Q: What does Tersoff (force field) give for SiGe (Cm)?
A: The ΔE relative to the Pmma configuration is -0.239 meV/atom.